Calculated properties

| formula | case | functional | remark | result |
|---|---|---|---|---|
| bare Ru(0001) | reaction CoCp2 → C10H9Co* + H* (by C-H scission; CoCp2 = bis(cyclopentadienyl)cobalt) at a full inhibitor layer of (dimethylamino)trimethylsilane (bound by SiMe3(NMe2) → SiC5H14N* + ½ H2; 1.9 per nm²), less one molecule per cell,, 1.57 nm² cell | r²SCAN+rVV10 | an unconfirmed saddle | reacting C-H distance at the transition state 1.50 Å; reacting H-Ru distance at the transition state 1.67 Å; reacting C-Ru distance at the transition state 2.06 Å |
| amorphous Si3N4 with 4.3 NH2 and 4.3 NH per nm² | reaction N-H* + Hf(NMe2)4 → N-Hf(NMe2)3* + HNMe2 (Hf(NMe2)4 = tetrakis(dimethylamido)hafnium) at a full inhibitor layer of pinacolborane (bound by HBpin + H* → BC6H12O2* + H2; 1.7 per nm²), 1.16 nm² cell, gas at 10 Pa | transition-state theory on ωB97M-V//r²SCAN+rVV10 | not checked against measurements; its edge-sharing tetrahedra may be unusually reactive; one patch of a glass that a learned potential made; the slab has a lower form; with estimated vibrations | log10 of the net rate per site in s⁻¹, ignoring competing reactions (150 °C) -12.2; log10 of the net rate per site in s⁻¹, ignoring competing reactions (250 °C) -11.5; log10 of the net rate per site in s⁻¹, ignoring competing reactions (350 °C) -11.0 |
| bare amorphous Al2O3 | bis(ethylcyclopentadienyl)ruthenium adsorbed on a full inhibitor layer of aniline (bound by aniline → C6H6N* + H*; 2.7 per nm²), 1.11 nm² cell | transition-state theory on HSE06-D3(BJ)//r²SCAN+rVV10 | not checked against measurements; one patch of a glass that a learned potential made; with estimated vibrations | Arrhenius activation energy of molecular desorption (250 °C) 1.34 eV; log10 of the rate constant of molecular desorption in s⁻¹ (150 °C) 2.3; log10 of the rate constant of molecular desorption in s⁻¹ (250 °C) 5.4; log10 of the rate constant of molecular desorption in s⁻¹ (350 °C) 7.4 |
| Cu₂O(100) with a bridging OH density of 5.6 nm⁻², as a model of the native oxide on Cu | reaction O-[C4H12NSi]* + HfCl4 → O-HfCl3* + [C4H12NSi]Cl at a full inhibitor layer of bis(dimethylamino)dimethylsilane (bound by SiMe2(NMe2)2 + H* → SiC4H12N* + C2H7N; 1.4 per nm²), less one molecule per cell,, 1.43 nm² cell | r²SCAN+rVV10 | not checked against measurements | transition-state energy (relative to the separated reactants) 0.05 eV; activation barrier (from the adsorbed state) 1.96 eV; reaction energy (from the separated reactants to the adsorbed products) -0.99 eV; reaction energy (from the separated reactants to the separated products) -0.35 eV |
| (2×1)-O/Mo(110) with 1/2 ML of O at 3-fold sites | reaction [C6H5N]H* + Ru(EtCp)2 → [C6H5N]Ru(EtCp)* + EtCpH (Ru(EtCp)2 = bis(ethylcyclopentadienyl)ruthenium) at a full inhibitor layer of aniline (bound by aniline → C6H6N* + ½ H2; 3.9 per nm²), 1.82 nm² cell | rev-vdW-DF2//r²SCAN+rVV10 | not checked against measurements; from a constrained structure, not a true saddle | transition-state energy (relative to the separated reactants) 5.35 eV; activation barrier (from the adsorbed state) 5.95 eV |
| hexagonal-phase La₂O₃(0001) hydroxylated to 10.0 OH groups/nm² | reaction [C4H9S]* + Ru(EtCp)2 → EtCp* + [C4H9S]Ru(EtCp) (Ru(EtCp)2 = bis(ethylcyclopentadienyl)ruthenium) at a full inhibitor layer of butanethiol (bound by BuSH + OH* → C4H9S* + H2O; 5.8 per nm²), less one molecule per cell,, 1.20 nm² cell, gas at 10 Pa | transition-state theory on rev-vdW-DF2//r²SCAN+rVV10 | not checked against measurements; from a constrained structure, not a true saddle; other bonds change too; the final products' energy is unknown; the slab has a lower form; the surface has many forms, and lower ones may exist; with estimated vibrations | log10 of the net rate per site in s⁻¹, ignoring competing reactions (150 °C) -71.8; log10 of the net rate per site in s⁻¹, ignoring competing reactions (250 °C) -58.4; log10 of the net rate per site in s⁻¹, ignoring competing reactions (350 °C) -49.3 |
| NH₂/H-terminated Si(100)-(2×1) (one of each per dimer, all NH₂ on the same side of the dimer row) | reaction N-H* + Hf(MeCp)2Me(OMe) → N-Hf(MeCp)2Me* + MeOH (Hf(MeCp)2Me(OMe) = methoxo(methyl)bis(methylcyclopentadienyl)hafnium), 1.18 nm² cell, gas at 10 Pa | transition-state theory on optB88-vdW//r²SCAN+rVV10 | r2SCAN+rVV10 missed its lab check on sticking probabilities; a lower path may exist; crowded by its periodic images; with estimated vibrations | log10 of the net rate per site in s⁻¹, ignoring competing reactions (150 °C) -5.7; log10 of the net rate per site in s⁻¹, ignoring competing reactions (250 °C) -5.4; log10 of the net rate per site in s⁻¹, ignoring competing reactions (350 °C) -5.2; log10 of the net rate per site in s⁻¹, ignoring competing reactions (450 °C) -5.0 |
| a-SiO₂ slab with 4.1 surface OH per nm² | reaction Ru(PhEt)(Et-chd) → Ru(PhEt)* + Et-chd (Ru(PhEt)(Et-chd) = (1-ethyl-1,4-cyclohexadiene)(ethylbenzene)ruthenium) at a full inhibitor layer of (dimethylamino)trimethylsilane (bound by SiMe3(NMe2) + H* → SiC3H9* + C2H7N; 2.8 per nm²), 1.45 nm² cell, gas at 10 Pa | transition-state theory on HSE06-D3(BJ)//r²SCAN+rVV10 | not checked against measurements; a higher saddle may lie on the way; crowded by its periodic images; from a constrained structure, not a true saddle; one patch of a glass that a learned potential made; the constraint may raise the top; the slab has a lower form; the true top may be higher; with estimated vibrations | log10 of the rate constant of the reaction from the adsorbed state in s⁻¹ (250 °C) -24.2 |
| non-crystalline Ta₂O₅ (OH coverage 4.7 nm⁻²) carrying the Ru(chd)(CO)₂* fragment of Ru(chd)(CO)₃ → Ru(chd)(CO)₂* + CO | reaction Ru(chd)(CO)2* + H2 → Ru(chd)(CO)2(H2) (which leaves the surface), 1.27 nm² cell, gas at 10 Pa | transition-state theory on HSE06-D3(BJ)//r²SCAN+rVV10 | not checked against measurements; one patch of a glass that a learned potential made; the precursor's own reaction is doubtful; the saddle may be that of another motion; the slab has a lower form | Arrhenius activation energy of the reaction from the adsorbed state (250 °C) 0.58 eV; log10 of the rate constant of the reaction from the adsorbed state in s⁻¹ (250 °C) 6.6; log10 of the reverse rate constant in s⁻¹ (250 °C) 7.1; log10 of the reaction probability per collision (250 °C) -5.9 |
| a-HfO₂ slab with 6.7 surface OH per nm² | Hf(NO3)4 adsorbed on a full inhibitor layer of butanethiol (bound by BuSH + OH* → C4H9S* + H2O; 3.3 per nm²), less one molecule per cell,, 1.19 nm² cell, gas at 10 Pa | transition-state theory on rev-vdW-DF2//r²SCAN+rVV10 | not checked against measurements; one patch of a glass that a learned potential made; with estimated vibrations | log10 of the equilibrium fractional coverage by the intact molecule, ignoring reactions (250 °C) -2.1 |
| bare Pt(111) slab | reaction C2H3O2* → CH3* + CO2 at a full inhibitor layer of acetic acid (bound by AcOH → C2H3O2* + ½ H2; 7.2 per nm²), 1.67 nm² cell | optB88-vdW//r²SCAN+rVV10 | r2SCAN+rVV10 missed its lab check on layers' densities and losses; a higher saddle may lie on the way | activation barrier 2.51 eV |
| bare Ir(111) slab | reaction RuCp2 → C10H9Ru* + H* (by C-H scission; RuCp2 = bis(cyclopentadienyl)ruthenium), 1.02 nm² cell, gas at 10 Pa | transition-state theory on r²SCAN+rVV10 | this method missed its lab check on sticking probabilities; a higher saddle may lie on the way; crowded by its periodic images; the adsorbed molecule has a nearly broken bond | Arrhenius activation energy of the reaction from the adsorbed state (250 °C) 1.18 eV; log10 of the prefactor of the reaction from the adsorbed state in s⁻¹ (250 °C) 13.2; log10 of the rate constant of the reaction from the adsorbed state in s⁻¹ (250 °C) 1.8 |
| hydroxylated m-ZrO₂(1̄11) with 4.5 bridging OH/nm² | reaction O-H* + Ru(acac)3 → O-Ru(acac)2* + Hacac (Ru(acac)3 = tris(acetylacetonato)ruthenium), 1.33 nm² cell, gas at 10 Pa | transition-state theory on HSE06-D3(BJ)//r²SCAN+rVV10 | r2SCAN+rVV10 missed its lab check on sticking probabilities; a lower, reacted state exists; crowded by its periodic images | Arrhenius activation energy of the reaction from the adsorbed state (250 °C) 0.88 eV; log10 of the rate constant of the reaction from the adsorbed state in s⁻¹ (250 °C) 3.9; log10 of the reverse rate constant in s⁻¹ (250 °C) 4.9; log10 of the reaction probability per collision (250 °C) -1.8 |
| bare W(110) slab | HfI4 adsorbed on a full inhibitor layer of butanethiol (bound by BuSH → C4H9S* + ½ H2; 6.1 per nm²), 1.48 nm² cell, gas at 10 Pa | transition-state theory on rev-vdW-DF2//r²SCAN+rVV10 | not checked against measurements; with estimated vibrations | log10 of the equilibrium fractional coverage by the intact molecule, ignoring reactions (250 °C) -11.0 |
| amorphous MoO3 with 4.1 OH per nm² (a model of molybdenum's native oxide) | MoCl5 adsorbed on a full inhibitor layer of pyridine (bound by pyridine → C5H4N* + H*; 2.0 per nm²), less one molecule per cell,, 1.46 nm² cell | transition-state theory on r²SCAN+rVV10 | not checked against measurements; its electronic state is in doubt; one patch of a glass that a learned potential made; with estimated vibrations | Arrhenius activation energy of molecular desorption (400 °C) 1.86 eV; log10 of the prefactor of molecular desorption in s⁻¹ (400 °C) 17.8; log10 of the rate constant of molecular desorption in s⁻¹ (250 °C) -0.1; log10 of the rate constant of molecular desorption in s⁻¹ (400 °C) 3.9; log10 of the rate constant of molecular desorption in s⁻¹ (550 °C) 6.4 |
| hydroxylated rutile SnO₂ (110) slab with 4.7 terminal OH/nm² and 4.7 bridging OH/nm² | reaction O-[C3H9Si]* + MoCl5 → O-MoCl4* + [C3H9Si]Cl at a full inhibitor layer of (dimethylamino)trimethylsilane (bound by SiMe3(NMe2) + H* → SiC3H9* + C2H7N; 2.3 per nm²), 1.29 nm² cell, gas at 10 Pa | transition-state theory on rev-vdW-DF2//r²SCAN+rVV10 | not checked against measurements; from a constrained structure, not a true saddle; sensitive to the slab's thickness; with estimated vibrations | log10 of the rate constant of the reaction from the adsorbed state in s⁻¹ (400 °C) -12.2 |
| Cu(100), with half a layer of Cl in fourfold hollows (c(2×2)) | reaction MoO2Cl2 → MoOCl2* + O*, 1.01 nm² cell, gas at 10 Pa | transition-state theory on optB88-vdW//r²SCAN+rVV10 | r2SCAN+rVV10 missed its lab check on sticking probabilities; the product can fall back, so it assumes a further step that takes 1 s; with estimated vibrations | log10 of the net rate per site in s⁻¹, ignoring competing reactions (150 °C) -32.0; log10 of the net rate per site in s⁻¹, ignoring competing reactions (250 °C) -28.2; log10 of the net rate per site in s⁻¹, ignoring competing reactions (350 °C) -25.7; log10 of the net rate per site in s⁻¹, ignoring competing reactions (450 °C) -23.8 |
| θ-TaN(0001), with a full layer of NH in the places of the next N | bis(ethylcyclopentadienyl)ruthenium adsorbed, 0.89 nm² cell | r²SCAN+rVV10 | a structure isn't fully relaxed; crowded by its periodic images | shortest distance from the molecule's H to the surface's H 1.92 Å; net Bader charge of the adsorbed molecule -0.01 e |
| fully H-covered 4H-SiC(0001) with one adatom on each top Si site | reaction Si-H* + Hf(OtBu)4 → Si-Hf(OtBu)3* + tBuOH (Hf(OtBu)4 = tetrakis(tert-butoxo)hafnium), 1.56 nm² cell | r²SCAN+rVV10 | not checked against measurements; on the hexagonally stacked one of this polytype's two terraces | reaction energy (from the separated reactants to the separated products) 0.95 eV |
| AlN(0001), with NH2 on three in four of the top Al atoms and NH3 on the rest, carrying the product of Ru(chd)(CO)3 → Ru(chd)(CO)2* + CO | reaction Ru(chd)(CO)2* + H2 → RuH(CO)2(chd·H)*, 1.00 nm² cell, gas at 10 Pa | transition-state theory on r²SCAN+rVV10 | not checked against measurements; the polar slab has an unscreened field; the product can fall back, so it assumes a further step that takes 1 s; the surface rearranged as it relaxed | log10 of the net rate per site in s⁻¹, ignoring competing reactions (150 °C) -3.2; log10 of the net rate per site in s⁻¹, ignoring competing reactions (250 °C) -4.7; log10 of the net rate per site in s⁻¹, ignoring competing reactions (350 °C) -5.7; log10 of the net rate per site in s⁻¹, ignoring competing reactions (450 °C) -6.4 |
| bare TiN(100) | reaction MoCl5 → MoCl5* (between the inhibitors) at a full inhibitor layer of 1,2-ethanedithiol (bound by ethanedithiol → C2H5S2* + ½ H2; 3.4 per nm²), 1.78 nm² cell, gas at 10 Pa | transition-state theory on optB88-vdW//r²SCAN+rVV10 | not checked against measurements; from a constrained structure, not a true saddle; its electronic state is in doubt; the adsorbed precursor is ionized, so this holds only at about one per cell; the inhibitors move aside, over an unknown barrier; the reference layer relaxed to a lower form; the top may be a constrained point on the way into the layer; with estimated vibrations | log10 of the rate constant of the reaction from the adsorbed state in s⁻¹ (400 °C) 8.1 |
| bare TiC(100) | tetrakis(ethylmethylamido)hafnium adsorbed, 1.21 nm² cell | rev-vdW-DF2//r²SCAN+rVV10 | not checked against measurements; crowded by its periodic images | molecular adsorption energy (negative if bound) -2.11 eV |
| native cobalt oxide, modelled as wurtzite CoO(0001) with 5.7 bridging OH/nm² | reaction C2H5O* → C2H4O + H* at a full inhibitor layer of ethanol (bound by EtOH + OH* → C2H5O* + H2O; 5.7 per nm²), 1.40 nm² cell | rev-vdW-DF2//r²SCAN+rVV10 | r2SCAN+rVV10 missed its lab check on layers' densities and losses; an unconfirmed saddle; the saddle may be that of another motion; this method nearly closes the oxide's gap | activation barrier 1.08 eV |
| bare Co(0001) slab | reaction CoCp2 → C10H9Co* + H* (by C-H scission; CoCp2 = bis(cyclopentadienyl)cobalt) at a full inhibitor layer of butanethiol (bound by BuSH → C4H9S* + ½ H2; 6.1 per nm²), less one molecule per cell,, 1.47 nm² cell | rev-vdW-DF2//r²SCAN+rVV10 | not checked against measurements; a higher saddle may lie on the way; an unconfirmed saddle; its electronic state is in doubt | activation barrier (from the adsorbed state) 1.31 eV |
| hydroxylated wurtzite ZnO(0001), with 5.6 bridging OH per nm² | reaction [C6H6N]* + MoO2Cl2 → Cl* + [C6H6N]MoO2Cl at a full inhibitor layer of aniline (bound by aniline + OH* → C6H6N* + H2O; 4.9 per nm²), less one molecule per cell,, 1.44 nm² cell | r²SCAN+rVV10 | not checked against measurements; an unconfirmed saddle; the polar slab has an unscreened field | transition-state energy (relative to the separated reactants) -0.60 eV; activation barrier (from the adsorbed state) 0.06 eV |